Computed values

At the harmonic transition-state theory on r²SCAN+rVV10//rev-vdW-DF2 level, the elementary reaction SiCl* → Cl* + Si* on the Si-terminated (011) surface of IrSi in the b < a < c axis setting (remark: the same calculation in rev-vdW-DF2 missed its lab check on barriers; the saddle is mainly another motion than the bond's breaking) shows a log10(k_1/s⁻¹), forward step, T = 200 °C of 7.3, a log10(k_1/s⁻¹), forward step, T = 300 °C of 8.2, a log10(k_1/s⁻¹), forward step, T = 400 °C of 8.9 and a log10 of the backward rate constant in site⁻¹ s⁻¹ at 300 °C and unit coverages of 6.0.
At the RPBE//rev-vdW-DF2 level, the reaction RuO3(OH)* → RuO3* + OH* on Ru(10-11) (remark: a bond is so stretched that an adsorbate may be little more than its pieces) shows a forward activation barrier from the adsorbed reactant of 0.39 eV.
According to PBE0-D3(BJ)//ωB97X-D3(BJ), the O-loss channel forming TaH2⁻ in DEA to gaseous Ta(O)H2 (remark: not checked against measurements; a ground state's spin is unsure) has a 0 K thermochemical threshold energy of 7.50 eV.
At the DFT-PBEsol level, La,Ta-codoped polar orthorhombic HfO2 (Pca2₁) with 12.5% La and 12.5% Ta on the cation sites (zero stress, single Hf24La4Ta4O64 SQS, lowest-energy unconstrained switching path found, 32 f.u. reversed) (remark: not checked against measurements; the polar phase is strongly distorted; the saddle is unconfirmed) shows a polarization switching barrier of 4.2 meV per formula unit.